Crystal & Method & Largest lasting magnetic moment of any d shell in the paramagnetic regime [μ_B] & max. instantaneous d moment [μ_B] & Effective mass enhancement \\
\hline
D022 VPt$_3$ & PBEsol+DMFT & 0.606 & 1.951 & 1.369 \\